Compound & Space group & Functional & D(EF) [per eV per atom] \\
\hline
Ca3Np2PuN6 & #12 & DFT (r2SCAN) & 0.31 \\
Cu3Au2Zn4 & #12 & DFT (r2SCAN) & 0.27 \\
Mg8CoSn2 & C2/m & DFT (r2SCAN) & 0.39 \\
Y2Ni3RuSi4 & #115 & DFT (r2SCAN) & 0.32 \\
SrCoPdAl5 & Imm2 & DFT (r2SCAN) & 0.47 \\
Ca2Co & #62 & r2SCAN+rVV10 & 0.83 \\
LaFeNi3Cu & #187 & DFT (r2SCAN) & 0.62 \\
Ca4ZrPd5 & #123 & DFT (r2SCAN) & 0.41 \\
Ni2CuZn & Cm & DFT (r2SCAN) & 0.62 \\
BaAu2Sn2 & P4/nmm & DFT (r2SCAN) & 0.43 \\
quadruple perovskite CaCu3Fe4O12 & #204 & r2SCAN+U & 0.095 \\
BaCu4Ga2 & #140 & DFT (r2SCAN) & 0.49 \\